Relaxed structures from a DFT study of Ir(EtCp)(CO)2 adsorbed on Ir(111) precovered with 7.4 O per nm²

They can include metastable forms and reference structures, such as a clean host or a free molecule. Learned potentials proposed many of the starting structures, and made any amorphous part.

A slab (C9H9Ir151O14), relaxed in rev-vdW-DF2 with the first 100 atoms held:
183
Lattice="13.643 0 0 -6.8215 11.8152 0 0 0 32.5" pbc="T T F"
Ir 1.364 0.788 6
Ir 4.093 0.788 6
Ir 6.821 0.788 6
Ir 9.55 0.788 6
Ir 12.279 0.788 6
Ir 0 3.151 6
Ir 2.729 3.151 6
Ir 5.457 3.151 6
Ir 8.186 3.151 6
Ir 10.914 3.151 6
Ir -1.364 5.514 6
Ir 1.364 5.514 6
Ir 4.093 5.514 6
Ir 6.822 5.514 6
Ir 9.55 5.514 6
Ir -2.729 7.877 6
Ir 0 7.877 6
Ir 2.729 7.877 6
Ir 5.457 7.877 6
Ir 8.186 7.877 6
Ir -4.093 10.24 6
Ir -1.364 10.24 6
Ir 1.364 10.24 6
Ir 4.093 10.24 6
Ir 6.822 10.24 6
Ir 0 0 8.228
Ir 2.729 0 8.228
Ir 5.457 0 8.228
Ir 8.186 0 8.228
Ir 10.914 0 8.228
Ir -1.364 2.363 8.228
Ir 1.364 2.363 8.228
Ir 4.093 2.363 8.228
Ir 6.822 2.363 8.228
Ir 9.55 2.363 8.228
Ir -2.729 4.726 8.228
Ir 0 4.726 8.228
Ir 2.729 4.726 8.228
Ir 5.457 4.726 8.228
Ir 8.186 4.726 8.228
Ir -4.093 7.089 8.228
Ir -1.364 7.089 8.228
Ir 1.364 7.089 8.228
Ir 4.093 7.089 8.228
Ir 6.821 7.089 8.228
Ir -5.457 9.452 8.228
Ir -2.729 9.452 8.228
Ir 0 9.452 8.228
Ir 2.729 9.452 8.228
Ir 5.457 9.452 8.228
Ir 0 1.575 10.456
Ir 2.729 1.575 10.456
Ir 5.457 1.575 10.456
Ir 8.186 1.575 10.456
Ir 10.914 1.575 10.456
Ir -1.364 3.938 10.456
Ir 1.364 3.938 10.456
Ir 4.093 3.938 10.456
Ir 6.822 3.938 10.456
Ir 9.55 3.938 10.456
Ir -2.729 6.301 10.456
Ir 0 6.301 10.456
Ir 2.729 6.301 10.456
Ir 5.457 6.301 10.456
Ir 8.186 6.301 10.456
Ir -4.093 8.665 10.456
Ir -1.364 8.665 10.456
Ir 1.364 8.665 10.456
Ir 4.093 8.665 10.456
Ir 6.821 8.665 10.456
Ir -5.457 11.027 10.456
Ir -2.729 11.027 10.456
Ir 0 11.027 10.456
Ir 2.729 11.027 10.456
Ir 5.457 11.027 10.456
Ir 1.364 0.788 12.684
Ir 4.093 0.788 12.684
Ir 6.821 0.788 12.684
Ir 9.55 0.788 12.684
Ir 12.279 0.788 12.684
Ir 0 3.151 12.684
Ir 2.729 3.151 12.684
Ir 5.457 3.151 12.684
Ir 8.186 3.151 12.684
Ir 10.914 3.151 12.684
Ir -1.364 5.514 12.684
Ir 1.364 5.514 12.684
Ir 4.093 5.514 12.684
Ir 6.822 5.514 12.684
Ir 9.55 5.514 12.684
Ir -2.729 7.877 12.684
Ir 0 7.877 12.684
Ir 2.729 7.877 12.684
Ir 5.457 7.877 12.684
Ir 8.186 7.877 12.684
Ir -4.093 10.24 12.684
Ir -1.364 10.24 12.684
Ir 1.364 10.24 12.684
Ir 4.093 10.24 12.684
Ir 6.822 10.24 12.684
Ir 0.006 0.019 14.891
Ir 5.451 0.018 14.891
Ir 1.361 2.349 14.915
Ir 4.088 2.362 14.865
Ir 6.819 2.354 14.919
Ir 9.555 2.376 14.917
Ir 12.264 2.362 14.886
Ir -2.718 4.734 14.915
Ir 0.017 4.738 14.898
Ir 2.74 4.73 14.941
Ir 5.444 4.74 14.936
Ir 8.162 4.735 14.921
Ir -1.372 7.089 14.922
Ir 1.384 7.095 14.912
Ir 4.08 7.09 14.917
Ir 6.818 7.094 14.95
Ir 9.547 7.088 14.863
Ir -5.445 9.449 14.892
Ir 0 9.432 14.907
Ir -2.744 9.465 14.919
Ir 2.71 9.461 14.885
Ir 5.482 9.453 14.91
Ir -4.092 11.812 14.936
Ir 1.346 11.81 14.895
Ir 4.102 11.804 14.888
Ir 4.067 8.737 17.01
Ir 9.657 3.938 17.143
Ir -1.371 3.962 17.105
Ir 1.335 3.975 17.102
Ir 6.783 3.972 17.135
Ir 0.045 6.349 17.109
Ir -1.313 8.652 17.116
Ir -5.441 11.036 17.132
Ir 0.015 11.009 17.099
Ir 2.695 10.975 17.096
Ir 2.665 1.517 17.208
Ir 5.484 1.539 17.2
Ir 8.136 1.454 17.154
Ir 0.015 1.574 17.169
Ir 10.885 1.592 17.163
Ir 4.091 3.956 17.192
Ir -2.665 6.261 17.197
Ir 8.158 6.279 17.18
Ir -4.092 8.695 17.207
Ir 1.393 8.658 17.198
Ir 6.777 8.664 17.161
Ir -2.785 10.998 17.182
Ir 5.423 10.991 17.164
Ir 2.697 6.272 17.276
Ir 5.452 6.292 17.271
O 8.216 3.129 18.328
O 12.256 0.772 18.427
O -0.066 3.241 18.446
O 2.682 3.151 18.419
O -2.656 7.851 18.435
O 8.142 7.874 18.448
O -1.3 10.242 18.425
O 6.867 10.274 18.447
O 9.509 0.667 18.458
O 4.076 0.753 18.47
O 5.463 3.17 18.468
O 9.578 5.488 18.461
C 0.568 6.737 19.121
C 5.538 6.095 19.302
Ir 4.087 7.543 19.279
C 1.037 8.182 19.292
C 1.819 5.959 19.412
H 1.756 4.88 19.57
H 0.28 8.908 19.619
H -0.308 6.457 19.737
O 6.109 5.505 20.142
C 2.2 8.101 20.244
C 2.542 6.708 20.471
C 5.02 8.639 20.459
H 2.331 8.885 20.992
O 5.591 9.368 21.147
H 3.41 5.063 21.512
C 2.891 6.004 21.759
H 1.921 5.701 22.202
H 4.726 6.95 22.459
C 3.69 6.795 22.788
H 3.239 7.778 22.993
H 3.724 6.244 23.736

A slab (C9H9Ir151O14), relaxed in rev-vdW-DF2 with the first 100 atoms held:
183
Lattice="13.643 0 0 -6.8215 11.8152 0 0 0 32.5" pbc="T T F"
Ir 1.364 0.788 6
Ir 4.093 0.788 6
Ir 6.821 0.788 6
Ir 9.55 0.788 6
Ir 12.279 0.788 6
Ir 0 3.151 6
Ir 2.729 3.151 6
Ir 5.457 3.151 6
Ir 8.186 3.151 6
Ir 10.914 3.151 6
Ir -1.364 5.514 6
Ir 1.364 5.514 6
Ir 4.093 5.514 6
Ir 6.822 5.514 6
Ir 9.55 5.514 6
Ir -2.729 7.877 6
Ir 0 7.877 6
Ir 2.729 7.877 6
Ir 5.457 7.877 6
Ir 8.186 7.877 6
Ir -4.093 10.24 6
Ir -1.364 10.24 6
Ir 1.364 10.24 6
Ir 4.093 10.24 6
Ir 6.822 10.24 6
Ir 0 0 8.228
Ir 2.729 0 8.228
Ir 5.457 0 8.228
Ir 8.186 0 8.228
Ir 10.914 0 8.228
Ir -1.364 2.363 8.228
Ir 1.364 2.363 8.228
Ir 4.093 2.363 8.228
Ir 6.822 2.363 8.228
Ir 9.55 2.363 8.228
Ir -2.729 4.726 8.228
Ir 0 4.726 8.228
Ir 2.729 4.726 8.228
Ir 5.457 4.726 8.228
Ir 8.186 4.726 8.228
Ir -4.093 7.089 8.228
Ir -1.364 7.089 8.228
Ir 1.364 7.089 8.228
Ir 4.093 7.089 8.228
Ir 6.821 7.089 8.228
Ir -5.457 9.452 8.228
Ir -2.729 9.452 8.228
Ir 0 9.452 8.228
Ir 2.729 9.452 8.228
Ir 5.457 9.452 8.228
Ir 0 1.575 10.456
Ir 2.729 1.575 10.456
Ir 5.457 1.575 10.456
Ir 8.186 1.575 10.456
Ir 10.914 1.575 10.456
Ir -1.364 3.938 10.456
Ir 1.364 3.938 10.456
Ir 4.093 3.938 10.456
Ir 6.822 3.938 10.456
Ir 9.55 3.938 10.456
Ir -2.729 6.301 10.456
Ir 0 6.301 10.456
Ir 2.729 6.301 10.456
Ir 5.457 6.301 10.456
Ir 8.186 6.301 10.456
Ir -4.093 8.665 10.456
Ir -1.364 8.665 10.456
Ir 1.364 8.665 10.456
Ir 4.093 8.665 10.456
Ir 6.821 8.665 10.456
Ir -5.457 11.027 10.456
Ir -2.729 11.027 10.456
Ir 0 11.027 10.456
Ir 2.729 11.027 10.456
Ir 5.457 11.027 10.456
Ir 1.364 0.788 12.684
Ir 4.093 0.788 12.684
Ir 6.821 0.788 12.684
Ir 9.55 0.788 12.684
Ir 12.279 0.788 12.684
Ir 0 3.151 12.684
Ir 2.729 3.151 12.684
Ir 5.457 3.151 12.684
Ir 8.186 3.151 12.684
Ir 10.914 3.151 12.684
Ir -1.364 5.514 12.684
Ir 1.364 5.514 12.684
Ir 4.093 5.514 12.684
Ir 6.822 5.514 12.684
Ir 9.55 5.514 12.684
Ir -2.729 7.877 12.684
Ir 0 7.877 12.684
Ir 2.729 7.877 12.684
Ir 5.457 7.877 12.684
Ir 8.186 7.877 12.684
Ir -4.093 10.24 12.684
Ir -1.364 10.24 12.684
Ir 1.364 10.24 12.684
Ir 4.093 10.24 12.684
Ir 6.822 10.24 12.684
Ir 0.001 0.001 14.864
Ir 2.734 0.009 14.928
Ir 5.471 0.002 14.925
Ir 8.16 0.016 14.919
Ir 10.924 0.005 14.927
Ir 6.795 2.345 14.878
Ir 9.554 2.348 14.918
Ir -1.358 2.367 14.924
Ir 1.351 2.369 14.916
Ir 4.087 2.361 14.946
Ir -0.007 4.705 14.917
Ir 2.726 4.737 14.891
Ir 5.458 4.698 14.903
Ir 8.194 4.732 14.895
Ir 10.902 4.732 14.914
Ir -4.075 7.091 14.88
Ir -1.347 7.085 14.9
Ir 1.36 7.076 14.927
Ir 4.076 7.088 14.891
Ir 6.802 7.095 14.905
Ir -5.441 9.465 14.916
Ir -2.731 9.461 14.906
Ir -0.002 9.469 14.932
Ir 2.717 9.454 14.861
Ir 5.457 9.459 14.936
Ir 2.714 11.007 17.039
Ir 2.743 1.55 17.092
Ir 8.153 1.567 17.149
Ir 6.818 3.933 17.066
Ir 5.487 6.278 17.072
Ir 8.17 6.291 17.079
Ir -1.321 8.675 17.08
Ir 1.329 8.683 17.114
Ir 4.079 8.697 17.103
Ir -2.677 11.021 17.133
Ir 10.855 1.517 17.185
Ir 0.006 1.608 17.214
Ir -1.34 3.906 17.156
Ir 1.305 3.924 17.182
Ir 4.192 3.919 17.188
Ir 9.499 4.027 17.17
Ir -2.779 6.3 17.163
Ir -0.004 6.348 17.168
Ir 6.747 8.582 17.152
Ir -4.079 8.713 17.165
Ir -5.392 11.009 17.196
Ir 5.389 10.988 17.203
Ir 5.463 1.552 17.314
Ir 2.754 6.317 17.267
Ir 0.021 10.976 17.319
O 2.759 3.146 18.399
O 10.868 3.156 18.411
O -1.381 5.522 18.434
O 8.158 7.805 18.43
O -2.687 7.928 18.438
O 6.817 10.181 18.409
O 1.419 0.774 18.467
O 12.262 0.762 18.466
O 8.094 3.225 18.452
O 1.312 5.504 18.471
O 4.25 5.524 18.48
O 2.721 8.035 18.465
C -2.193 11.29 19.2
Ir 8.784 0.223 19.29
C 4.608 0.959 19.295
C -0.739 10.898 19.415
C 5.923 1.465 19.505
H 3.708 1.512 19.564
H -1.161 8.815 19.762
H -2.947 10.735 19.78
H 6.114 2.475 19.872
C 6.771 0.311 19.959
H 0.524 9.229 20.01
C -0.502 9.593 20.171
C 2.608 10.679 20.434
C 9.247 1.599 20.481
H 6.822 0.323 21.061
O 3.051 9.864 21.117
O 9.591 2.424 21.208
C -0.777 9.713 21.677
H -1.774 10.136 21.875
H -0.741 8.716 22.137
H -0.033 10.338 22.191

A slab (C9H9Ir151O14), relaxed in rev-vdW-DF2 with the first 100 atoms held:
183
Lattice="13.643 0 0 -6.8215 11.8152 0 0 0 32.5" pbc="T T F"
Ir 1.364 0.788 6
Ir 4.093 0.788 6
Ir 6.821 0.788 6
Ir 9.55 0.788 6
Ir 12.279 0.788 6
Ir 0 3.151 6
Ir 2.729 3.151 6
Ir 5.457 3.151 6
Ir 8.186 3.151 6
Ir 10.914 3.151 6
Ir -1.364 5.514 6
Ir 1.364 5.514 6
Ir 4.093 5.514 6
Ir 6.822 5.514 6
Ir 9.55 5.514 6
Ir -2.729 7.877 6
Ir 0 7.877 6
Ir 2.729 7.877 6
Ir 5.457 7.877 6
Ir 8.186 7.877 6
Ir -4.093 10.24 6
Ir -1.364 10.24 6
Ir 1.364 10.24 6
Ir 4.093 10.24 6
Ir 6.822 10.24 6
Ir 0 0 8.228
Ir 2.729 0 8.228
Ir 5.457 0 8.228
Ir 8.186 0 8.228
Ir 10.914 0 8.228
Ir -1.364 2.363 8.228
Ir 1.364 2.363 8.228
Ir 4.093 2.363 8.228
Ir 6.822 2.363 8.228
Ir 9.55 2.363 8.228
Ir -2.729 4.726 8.228
Ir 0 4.726 8.228
Ir 2.729 4.726 8.228
Ir 5.457 4.726 8.228
Ir 8.186 4.726 8.228
Ir -4.093 7.089 8.228
Ir -1.364 7.089 8.228
Ir 1.364 7.089 8.228
Ir 4.093 7.089 8.228
Ir 6.821 7.089 8.228
Ir -5.457 9.452 8.228
Ir -2.729 9.452 8.228
Ir 0 9.452 8.228
Ir 2.729 9.452 8.228
Ir 5.457 9.452 8.228
Ir 0 1.575 10.456
Ir 2.729 1.575 10.456
Ir 5.457 1.575 10.456
Ir 8.186 1.575 10.456
Ir 10.914 1.575 10.456
Ir -1.364 3.938 10.456
Ir 1.364 3.938 10.456
Ir 4.093 3.938 10.456
Ir 6.822 3.938 10.456
Ir 9.55 3.938 10.456
Ir -2.729 6.301 10.456
Ir 0 6.301 10.456
Ir 2.729 6.301 10.456
Ir 5.457 6.301 10.456
Ir 8.186 6.301 10.456
Ir -4.093 8.665 10.456
Ir -1.364 8.665 10.456
Ir 1.364 8.665 10.456
Ir 4.093 8.665 10.456
Ir 6.821 8.665 10.456
Ir -5.457 11.027 10.456
Ir -2.729 11.027 10.456
Ir 0 11.027 10.456
Ir 2.729 11.027 10.456
Ir 5.457 11.027 10.456
Ir 1.364 0.788 12.684
Ir 4.093 0.788 12.684
Ir 6.821 0.788 12.684
Ir 9.55 0.788 12.684
Ir 12.279 0.788 12.684
Ir 0 3.151 12.684
Ir 2.729 3.151 12.684
Ir 5.457 3.151 12.684
Ir 8.186 3.151 12.684
Ir 10.914 3.151 12.684
Ir -1.364 5.514 12.684
Ir 1.364 5.514 12.684
Ir 4.093 5.514 12.684
Ir 6.822 5.514 12.684
Ir 9.55 5.514 12.684
Ir -2.729 7.877 12.684
Ir 0 7.877 12.684
Ir 2.729 7.877 12.684
Ir 5.457 7.877 12.684
Ir 8.186 7.877 12.684
Ir -4.093 10.24 12.684
Ir -1.364 10.24 12.684
Ir 1.364 10.24 12.684
Ir 4.093 10.24 12.684
Ir 6.822 10.24 12.684
Ir 0.002 0.001 14.864
Ir 2.726 0.004 14.932
Ir 5.471 0.002 14.926
Ir 8.159 0.014 14.918
Ir 10.926 0.004 14.928
Ir 4.084 2.347 14.916
Ir 9.555 2.348 14.915
Ir -1.359 2.368 14.924
Ir 1.351 2.37 14.912
Ir 6.791 2.361 14.91
Ir -0.006 4.705 14.917
Ir 2.728 4.745 14.891
Ir 5.45 4.7 14.904
Ir 8.193 4.73 14.904
Ir 10.903 4.735 14.912
Ir -1.356 7.085 14.895
Ir 1.347 7.086 14.894
Ir 4.086 7.076 14.912
Ir 6.813 7.106 14.893
Ir 9.55 7.08 14.912
Ir -5.439 9.465 14.92
Ir -2.731 9.461 14.904
Ir -0.002 9.47 14.932
Ir 2.716 9.45 14.859
Ir 5.454 9.46 14.929
Ir 2.72 11 17.034
Ir 8.162 1.539 17.139
Ir 2.758 1.567 17.089
Ir 4.118 3.926 17.107
Ir 6.741 3.912 17.143
Ir 5.419 6.274 17.094
Ir 6.754 8.64 17.146
Ir -1.32 8.668 17.079
Ir 1.333 8.665 17.118
Ir 4.089 8.653 17.087
Ir -2.678 11.021 17.131
Ir 10.866 1.519 17.171
Ir 0.017 1.614 17.216
Ir -1.319 3.902 17.163
Ir 1.336 3.921 17.178
Ir 9.54 3.995 17.163
Ir -2.778 6.288 17.178
Ir 0.002 6.349 17.155
Ir 2.787 6.316 17.179
Ir 8.2 6.26 17.165
Ir -4.048 8.73 17.154
Ir -5.403 11.01 17.206
Ir 5.392 10.97 17.202
Ir 5.47 1.55 17.316
Ir 0.022 10.967 17.328
O 10.899 3.138 18.428
O 2.796 3.184 18.431
O 8.137 3.163 18.414
O -1.365 5.518 18.439
O 1.386 5.531 18.434
O 6.722 5.524 18.449
O -2.677 7.929 18.445
O 8.178 7.884 18.393
O 6.805 10.207 18.45
O 1.426 0.786 18.462
O 12.263 0.755 18.452
O 2.727 7.971 18.453
C -2.217 11.286 19.201
Ir 8.744 0.181 19.288
C 4.584 0.955 19.293
C -0.767 10.892 19.425
C 5.9 1.46 19.505
H 3.685 1.509 19.56
H -1.215 8.82 19.792
H -2.975 10.731 19.774
H 6.09 2.47 19.874
C 6.743 0.306 19.966
H 0.479 9.207 20.013
C -0.538 9.589 20.186
C 2.555 10.632 20.433
C 9.258 1.548 20.468
H 6.794 0.324 21.068
O 2.999 9.814 21.113
O 9.618 2.369 21.191
C -0.791 9.722 21.695
H -1.782 10.156 21.903
H -0.758 8.728 22.16
H -0.035 10.344 22.196

A slab (C9H9Ir151O14), relaxed in rev-vdW-DF2 with the first 100 atoms held:
183
Lattice="13.643 0 0 -6.8215 11.8152 0 0 0 32.5" pbc="T T F"
Ir 1.364 0.788 6
Ir 4.093 0.788 6
Ir 6.821 0.788 6
Ir 9.55 0.788 6
Ir 12.279 0.788 6
Ir 0 3.151 6
Ir 2.729 3.151 6
Ir 5.457 3.151 6
Ir 8.186 3.151 6
Ir 10.914 3.151 6
Ir -1.364 5.514 6
Ir 1.364 5.514 6
Ir 4.093 5.514 6
Ir 6.822 5.514 6
Ir 9.55 5.514 6
Ir -2.729 7.877 6
Ir 0 7.877 6
Ir 2.729 7.877 6
Ir 5.457 7.877 6
Ir 8.186 7.877 6
Ir -4.093 10.24 6
Ir -1.364 10.24 6
Ir 1.364 10.24 6
Ir 4.093 10.24 6
Ir 6.822 10.24 6
Ir 0 0 8.228
Ir 2.729 0 8.228
Ir 5.457 0 8.228
Ir 8.186 0 8.228
Ir 10.914 0 8.228
Ir -1.364 2.363 8.228
Ir 1.364 2.363 8.228
Ir 4.093 2.363 8.228
Ir 6.822 2.363 8.228
Ir 9.55 2.363 8.228
Ir -2.729 4.726 8.228
Ir 0 4.726 8.228
Ir 2.729 4.726 8.228
Ir 5.457 4.726 8.228
Ir 8.186 4.726 8.228
Ir -4.093 7.089 8.228
Ir -1.364 7.089 8.228
Ir 1.364 7.089 8.228
Ir 4.093 7.089 8.228
Ir 6.821 7.089 8.228
Ir -5.457 9.452 8.228
Ir -2.729 9.452 8.228
Ir 0 9.452 8.228
Ir 2.729 9.452 8.228
Ir 5.457 9.452 8.228
Ir 0 1.575 10.456
Ir 2.729 1.575 10.456
Ir 5.457 1.575 10.456
Ir 8.186 1.575 10.456
Ir 10.914 1.575 10.456
Ir -1.364 3.938 10.456
Ir 1.364 3.938 10.456
Ir 4.093 3.938 10.456
Ir 6.822 3.938 10.456
Ir 9.55 3.938 10.456
Ir -2.729 6.301 10.456
Ir 0 6.301 10.456
Ir 2.729 6.301 10.456
Ir 5.457 6.301 10.456
Ir 8.186 6.301 10.456
Ir -4.093 8.665 10.456
Ir -1.364 8.665 10.456
Ir 1.364 8.665 10.456
Ir 4.093 8.665 10.456
Ir 6.821 8.665 10.456
Ir -5.457 11.027 10.456
Ir -2.729 11.027 10.456
Ir 0 11.027 10.456
Ir 2.729 11.027 10.456
Ir 5.457 11.027 10.456
Ir 1.364 0.788 12.684
Ir 4.093 0.788 12.684
Ir 6.821 0.788 12.684
Ir 9.55 0.788 12.684
Ir 12.279 0.788 12.684
Ir 0 3.151 12.684
Ir 2.729 3.151 12.684
Ir 5.457 3.151 12.684
Ir 8.186 3.151 12.684
Ir 10.914 3.151 12.684
Ir -1.364 5.514 12.684
Ir 1.364 5.514 12.684
Ir 4.093 5.514 12.684
Ir 6.822 5.514 12.684
Ir 9.55 5.514 12.684
Ir -2.729 7.877 12.684
Ir 0 7.877 12.684
Ir 2.729 7.877 12.684
Ir 5.457 7.877 12.684
Ir 8.186 7.877 12.684
Ir -4.093 10.24 12.684
Ir -1.364 10.24 12.684
Ir 1.364 10.24 12.684
Ir 4.093 10.24 12.684
Ir 6.822 10.24 12.684
Ir 0 0.022 14.889
Ir 5.454 0.018 14.897
Ir 8.169 -0.001 14.895
Ir 1.373 2.361 14.89
Ir 4.081 2.356 14.893
Ir 6.818 2.354 14.918
Ir 9.55 2.382 14.896
Ir 12.278 2.352 14.904
Ir -2.716 4.734 14.919
Ir 0.021 4.737 14.898
Ir 2.74 4.731 14.943
Ir 5.443 4.741 14.936
Ir 8.164 4.739 14.921
Ir -4.095 7.091 14.865
Ir -1.372 7.092 14.923
Ir 1.382 7.093 14.912
Ir 4.076 7.087 14.91
Ir 6.823 7.091 14.949
Ir -0.001 9.436 14.907
Ir 5.471 9.433 14.887
Ir -5.447 9.465 14.919
Ir -2.742 9.466 14.919
Ir 2.709 9.462 14.884
Ir 4.103 11.805 14.882
Ir -4.094 11.811 14.954
Ir 4.06 8.717 17.007
Ir 10.922 1.533 17.1
Ir -1.376 3.925 17.079
Ir 9.643 3.932 17.138
Ir 1.323 3.982 17.124
Ir 6.792 3.973 17.135
Ir 0.039 6.35 17.112
Ir -1.308 8.65 17.114
Ir 6.752 8.654 17.14
Ir 0.047 11.01 17.11
Ir 2.732 10.992 17.085
Ir 5.422 11.013 17.084
Ir 5.515 1.538 17.189
Ir 8.166 1.46 17.173
Ir -0.104 1.569 17.192
Ir 2.718 1.584 17.247
Ir 4.102 3.984 17.18
Ir -2.667 6.25 17.194
Ir 8.162 6.29 17.19
Ir -4.096 8.718 17.214
Ir 1.393 8.659 17.188
Ir -5.463 10.987 17.186
Ir -2.747 10.984 17.185
Ir 2.696 6.277 17.281
Ir 5.459 6.297 17.277
O 8.221 3.128 18.344
O 1.274 0.754 18.449
O 2.708 3.23 18.438
O -2.662 7.851 18.425
O 8.138 7.886 18.448
O -1.264 10.232 18.437
O 6.707 10.247 18.448
O 4.145 0.734 18.464
O 9.611 0.703 18.458
O -0.093 3.231 18.466
O 5.47 3.174 18.46
O 9.583 5.482 18.463
C 0.568 6.75 19.122
C 5.538 6.087 19.31
Ir 4.09 7.537 19.285
C 1.039 8.196 19.285
C 1.817 5.974 19.421
H 1.755 4.896 19.583
H 0.284 8.924 19.607
H -0.31 6.476 19.738
O 6.109 5.491 20.145
C 2.202 8.12 20.237
C 2.536 6.727 20.479
C 5.025 8.626 20.47
H 2.336 8.91 20.977
O 5.596 9.351 21.164
H 3.377 5.085 21.545
C 2.865 6.034 21.777
H 1.888 5.745 22.214
H 4.706 6.959 22.488
C 3.663 6.829 22.804
H 3.227 7.824 22.983
H 3.673 6.295 23.762

A slab (C9H9Ir151O14), relaxed in rev-vdW-DF2 with the first 100 atoms held:
183
Lattice="13.643 0 0 -6.8215 11.8152 0 0 0 32.5" pbc="T T F"
Ir 1.364 0.788 6
Ir 4.093 0.788 6
Ir 6.821 0.788 6
Ir 9.55 0.788 6
Ir 12.279 0.788 6
Ir 0 3.151 6
Ir 2.729 3.151 6
Ir 5.457 3.151 6
Ir 8.186 3.151 6
Ir 10.914 3.151 6
Ir -1.364 5.514 6
Ir 1.364 5.514 6
Ir 4.093 5.514 6
Ir 6.822 5.514 6
Ir 9.55 5.514 6
Ir -2.729 7.877 6
Ir 0 7.877 6
Ir 2.729 7.877 6
Ir 5.457 7.877 6
Ir 8.186 7.877 6
Ir -4.093 10.24 6
Ir -1.364 10.24 6
Ir 1.364 10.24 6
Ir 4.093 10.24 6
Ir 6.822 10.24 6
Ir 0 0 8.228
Ir 2.729 0 8.228
Ir 5.457 0 8.228
Ir 8.186 0 8.228
Ir 10.914 0 8.228
Ir -1.364 2.363 8.228
Ir 1.364 2.363 8.228
Ir 4.093 2.363 8.228
Ir 6.822 2.363 8.228
Ir 9.55 2.363 8.228
Ir -2.729 4.726 8.228
Ir 0 4.726 8.228
Ir 2.729 4.726 8.228
Ir 5.457 4.726 8.228
Ir 8.186 4.726 8.228
Ir -4.093 7.089 8.228
Ir -1.364 7.089 8.228
Ir 1.364 7.089 8.228
Ir 4.093 7.089 8.228
Ir 6.821 7.089 8.228
Ir -5.457 9.452 8.228
Ir -2.729 9.452 8.228
Ir 0 9.452 8.228
Ir 2.729 9.452 8.228
Ir 5.457 9.452 8.228
Ir 0 1.575 10.456
Ir 2.729 1.575 10.456
Ir 5.457 1.575 10.456
Ir 8.186 1.575 10.456
Ir 10.914 1.575 10.456
Ir -1.364 3.938 10.456
Ir 1.364 3.938 10.456
Ir 4.093 3.938 10.456
Ir 6.822 3.938 10.456
Ir 9.55 3.938 10.456
Ir -2.729 6.301 10.456
Ir 0 6.301 10.456
Ir 2.729 6.301 10.456
Ir 5.457 6.301 10.456
Ir 8.186 6.301 10.456
Ir -4.093 8.665 10.456
Ir -1.364 8.665 10.456
Ir 1.364 8.665 10.456
Ir 4.093 8.665 10.456
Ir 6.821 8.665 10.456
Ir -5.457 11.027 10.456
Ir -2.729 11.027 10.456
Ir 0 11.027 10.456
Ir 2.729 11.027 10.456
Ir 5.457 11.027 10.456
Ir 1.364 0.788 12.684
Ir 4.093 0.788 12.684
Ir 6.821 0.788 12.684
Ir 9.55 0.788 12.684
Ir 12.279 0.788 12.684
Ir 0 3.151 12.684
Ir 2.729 3.151 12.684
Ir 5.457 3.151 12.684
Ir 8.186 3.151 12.684
Ir 10.914 3.151 12.684
Ir -1.364 5.514 12.684
Ir 1.364 5.514 12.684
Ir 4.093 5.514 12.684
Ir 6.822 5.514 12.684
Ir 9.55 5.514 12.684
Ir -2.729 7.877 12.684
Ir 0 7.877 12.684
Ir 2.729 7.877 12.684
Ir 5.457 7.877 12.684
Ir 8.186 7.877 12.684
Ir -4.093 10.24 12.684
Ir -1.364 10.24 12.684
Ir 1.364 10.24 12.684
Ir 4.093 10.24 12.684
Ir 6.822 10.24 12.684
Ir 5.463 0.003 14.871
Ir 8.183 0.004 14.934
Ir 10.914 0.003 14.864
Ir 13.631 0.002 14.907
Ir 12.276 2.35 14.92
Ir 1.373 2.372 14.917
Ir 4.082 2.356 14.902
Ir 6.828 2.367 14.944
Ir 9.552 2.37 14.873
Ir -2.727 4.727 14.917
Ir -0.01 4.727 14.867
Ir 2.714 4.739 14.925
Ir 5.462 4.717 14.896
Ir 8.19 4.742 14.902
Ir -1.362 7.098 14.922
Ir 1.357 7.093 14.864
Ir 4.082 7.086 14.929
Ir 6.819 7.092 14.864
Ir 9.539 7.083 14.901
Ir 0 9.44 14.915
Ir 5.458 9.437 14.921
Ir -5.446 9.468 14.913
Ir -2.736 9.454 14.925
Ir 2.727 9.473 14.896
Ir -4.078 11.812 14.89
Ir 5.466 1.598 17.122
Ir 10.919 1.571 17.131
Ir -1.446 3.939 17.132
Ir 4.078 3.932 17.066
Ir 9.606 3.989 17.149
Ir -2.705 6.213 17.136
Ir -0.009 6.302 17.132
Ir 5.431 6.287 17.115
Ir 1.363 8.665 17.125
Ir 6.826 8.677 17.095
Ir -5.458 11.022 17.095
Ir 0.029 11.012 17.116
Ir 5.486 11.021 17.112
Ir -0.082 1.513 17.161
Ir 8.118 1.528 17.207
Ir 2.743 1.622 17.179
Ir 1.392 3.927 17.19
Ir 6.751 3.922 17.171
Ir 2.774 6.272 17.198
Ir 8.194 6.298 17.206
Ir -1.268 8.615 17.171
Ir 4.179 8.599 17.177
Ir -4.123 8.736 17.184
Ir -2.74 11.002 17.205
Ir 2.678 11.022 17.181
O 1.345 0.732 18.442
O -0.087 3.159 18.41
O 8.244 3.189 18.399
O 1.321 5.544 18.45
O -2.719 7.796 18.39
O 2.705 7.903 18.444
O 4.139 10.238 18.4
O 4.155 0.832 18.456
O 9.585 0.823 18.462
O 6.731 5.519 18.46
O 8.123 7.945 18.478
O -1.275 10.239 18.455
H 5.583 7.76 19.799
H -0.204 0.886 20.427
H 7.597 10.176 20.398
C 6.57 10.459 20.625
C 6.053 11.795 20.626
C 5.599 8.043 20.87
C 5.5 9.535 20.917
C 4.675 11.709 21.012
H 10.809 0.73 21.106
C 4.328 10.322 21.15
H 3.503 7.512 21.155
H 6.593 7.733 21.23
H 3.342 9.935 21.393
H 4.649 6.211 21.519
C 4.487 7.295 21.598
H 4.456 7.561 22.665
Ir 5.877 10.91 22.728
C 7.151 10.078 23.813
C 11.992 0.03 24.182
O 7.945 9.544 24.462
O 11.536 0.615 25.068
